First-principles data

When the etch step (*CH2)2(*O)SiF + H(g) → (*CH2)(*O)SiHF + *CH2• (H• breaking the Si-C back bond, from the Si side; CH2 in place of two of the site's O neighbours) on hydroxylated low-cristobalite SiO₂(101) with 4.9 non-geminal silanols per nm² (A = 1.63 nm² per surface cell) is calculated with rev-vdW-DF2//r2SCAN+rVV10 (remark: r2SCAN+rVV10 missed its lab check on barriers; semilocal DFT tends to lower or remove radicals' barriers), the activation barrier (from the adsorbed state) is 0.56 eV and the overall barrier (largest rise from any state to a later one) is 0.56 eV.
When the reaction SnH2* → SnH* + H* (decomposition of an adsorbed fragment; the group's H moves to a surface Ge atom that is bonded to its site) bridging neighbouring atoms of two dimers in one row (Ge and Ge) on otherwise uncovered germanium (001) surface with 2×1 periodicity (lateral cell area of 2.56 nm²) is calculated with rev-vdW-DF2//r2SCAN+rVV10 (remark: r2SCAN+rVV10 missed its lab check on barriers; a state with two lone dangling bonds may have a lower, spin-polarized form; the surface rearranged as it relaxed), the activation barrier is 0.56 eV and the reverse barrier is 1.37 eV.
We ran RPBE//r2SCAN+rVV10 on the etch step (*Si)GeCl3 + HF(g) + H2O(g) → *SiH + GeCl3F(g) + H2O(g) (HF breaking the last Ge-Si back bond, with H2O as the proton's relay) on H-terminated Si(111) (one H per surface Si atom) (1.15 nm² slab model) (remark: r2SCAN+rVV10 missed its lab check on barriers) and found that its activation barrier (from the adsorbed state) is 2.92 eV, its transition-state energy (relative to the separated reactants) is 2.61 eV and its reverse barrier (from the adsorbed products) is 2.66 eV.
When the reaction O-H* + SiH3(NiPr2) → O-SiH3* + HNiPr2 (first ligand exchange) on hydroxylated (111) surface of bixbyite-type Y₂O₃, bearing 3.1 bridging OH groups per square nanometre (lateral cell area of 1.94 nm²) is calculated with RPBE//r2SCAN+rVV10 (remark: r2SCAN+rVV10 missed its lab check on barriers; a higher saddle may lie on the way), the activation barrier (from the adsorbed state) is 0.78 eV, the transition-state energy (relative to the separated reactants) is 1.10 eV and the reverse barrier (from the adsorbed products) is 0.60 eV.
When the ligand transfer F* + BBr3 → Br* + BFBr2, which hands Br to a top Ga atom (originally bonded to 5 F) on GaF3(01-12) at its fivefold site (2.01 nm² cell) is calculated with r2SCAN+rVV10 (remark: this method missed its lab check on barriers; a lower path may exist; the saddle may be that of another motion), the activation barrier (from the adsorbed state) is 0.14 eV, the transition-state energy (relative to the separated reactants) is -1.16 eV and the reverse barrier (from the adsorbed products) is 0.13 eV.
When the reaction F* + H* → HF(g) (recombinative desorption) at two top atoms that face each other across a trough (Si-F and Ge-H) on otherwise H-covered Si(110) (1.25 nm² cell) is calculated with RPBE//r2SCAN+rVV10 (remark: r2SCAN+rVV10 missed its lab check on barriers; the saddle may be that of another motion), the activation barrier is 2.58 eV, the reverse barrier (from the adsorbed products) is 0.01 eV and the overall barrier (largest rise from any state to a later one, desorption included) is 2.58 eV.
When the reaction O-H* + O-BCl2* → (O)2BCl* + HCl (later ligand exchange; following O-H* + BCl3 → O-BCl2* + HCl; the grafted B is bonded to two O of the surface) on hydroxylated monoclinic HfO2(001), with 7.6 bridging OH per nm² (1.06 nm² cell) is calculated with r2SCAN+rVV10 (remark: this method missed its lab check on barriers; a lower path may exist; the initial surface has a lower form; the products lie above the transition state; the saddle covers only part of the step), the activation barrier is 0.41 eV.
We ran rev-vdW-DF2//r2SCAN+rVV10 on the etch step *Ga + *OH + HCl(g) + H2O(g) → *Ga-Cl + H2O(g) + H2O(g) (HCl turning OH into H2O, with H2O as the proton's relay) on GaAs(110) with one OH on each top Ga and one H on each top As (A = 1.35 nm² per surface cell) (remark: not checked against measurements; a higher saddle may lie on the way; a lower path may exist; the saddle covers only a later part of the step; the saddle may be that of another motion; the surface is metastable, as it has a lower form) and found that its activation barrier (from the start of the path) is 0.32 eV and its transition-state energy (relative to the separated reactants) is -1.15 eV.